Calculations on O-site As in monoclinic AgNCO in P2$_{1}$/m (1 of 8 replaced) with HLE16 yield a net spin moment of the cell of 1 μB and a largest spin moment on one atom of 0.396 μB. Calculations on Rh-site Pt (site 2 of 4) in rhombohedral Ca$_{3}$Rh$_{8}$In in R3m (1 of 32 replaced) with r²SCAN+SOC yield a density of states within about 0.4 eV of the Fermi level of 0.920 states/eV per atom. Calculations on trigonal Ga$_{3}$AlP$_{2}$Sb$_{2}$ in P3m1 with PET-OMAD-S (machine-learned potential) (remark: without LO-TO splitting) yield a highest zone-center phonon of 402 cm-1. With vdW-DF-cx, we obtain for orthorhombic Au$_{3}$Sb$_{2}$ in Ibam a density of states within about 0.4 eV of the Fermi level of 0.415 states/eV per atom. Calculations on Cd substituting for Al in monoclinic AlNbO4 in C2/m (1 in 6) with HISS yield a calculated widest gap near the Fermi level of 2.958 eV, a calculated gap between filled and empty levels of 2.675 eV, a net spin moment of the cell of 1 μB and a largest spin moment on one atom of 0.750 μB. Calculations on Zn-site Li in monoclinic CsRb$_{3}$Zn$_{2}$Sn$_{2}$ in Pm (1 of 8 replaced) with DFT (r2SCAN) yield a calculated widest gap near the Fermi level of 0.512 eV and a calculated gap between filled and empty levels of 0.000 eV. Calculations on In substituting for Al (next to 4 Al, 2 Nb and 6 Ti) in Ti2NbAl3 in Cmmm (1 in 18) with hybrid DFT (HSE06) yield a substitution energy of 0.59 eV. Calculations on B2 RhZn with BLYP (remark: doubtful: it includes the strain energy of another functional's geometry) yield a formation energy of -0.34 eV/atom.